Simulation summary

gas-phase dissociation CH2=NH → CH2 + NH, parent molecule: methanimine by ωB97M-V//ωB97X-D3(BJ) (remark: not checked against measurements) => ΔE_diss(0 K) 6.74 eV